A S-on-Zn antisite (SZn) in sphalerite (ZnS) (charge +1, Cs but nearly C2v symmetry, atom: the defect's S, with 2 S as neighbours) was studied in r²SCAN, where its ∠S–S–S equals 117 degrees.